beta-Ga2O3 (space group C2/m)
functional: PBEsol+D3(BJ)
calculated minimum direct band gap: 2.147 eV
measured: smallest direct gap 4.9 eV (β, ARPES)